compound  case  method  mean net Bader charge of Ge [e]  mean net Bader charge of Hf [e]  mean net Bader charge of Zr [e]  mean net Bader charge of O [e]
Ge-substituted Hf<sub>0.75</sub>Zr<sub>0.25</sub>O<sub>2</sub> with the tetragonal P42/nmc structure and an Ge cation fraction of 6.25%  fully relaxed, single Hf<sub>23</sub>Zr<sub>7</sub>Ge<sub>2</sub>O<sub>64</sub> SQS  r2SCAN+rVV10  2.50  2.74  2.70  -1.36